1. (101)-oriented alpha-cristobalite SiO2 with 4.9 Q3 Si-OH surface sites per nm², band of the antisymmetric C-H stretch of CH3 bonded to Si (6 modes per cell) at the reacting site before the step O-SiMe3* + WF6 → O-WF5* + SiMe3F (earlier: SiMe3(NMe2) binds at O-H and loses NMe2 as HNMe2), 1.6 nm² cell: GGA-PBEsol (remark: such values missed their lab check in r2SCAN+rVV10) intensity-weighted band centre (harmonic) 3036 cm⁻¹